Q: What does r²SCAN give for La3Ge6N11 in P4bm?
A: The stiffness matrix element C<sub>11</sub> is 210 GPa, the stiffness matrix element C<sub>12</sub> is 94.1 GPa, the stiffness matrix element C<sub>13</sub> is 46.1 GPa, the stiffness matrix element C<sub>33</sub> is 221 GPa, the stiffness matrix element C<sub>44</sub> is 63.0 GPa and the stiffness matrix element C<sub>66</sub> is 99.7 GPa.